{"compound": "CsLuZnSe3", "space_group": "Cmcm", "system": "elements: metals", "method": "r2SCAN+rVV10", "ΔE for the lowest-energy site swap of two unlike atoms [eV]": 2.14}
{"compound": "Li2MgSiO4", "space_group": "Pc, no. 7", "method": "DFT (r2SCAN)", "ΔE for the lowest-energy site swap of two unlike atoms [eV]": 0.51}